Calculated properties

## IrSb2O5 (Pbcn, No. 60)
r2SCAN+rVV10 results
remark: the magnetic order is undecided
magnetization M: 0.09 μB/atom

## cobalt gold selenide Co2Au2Se5 (C2/m, No. 12)
r2SCAN+rVV10 results
magnetization M: 0.00 μB/atom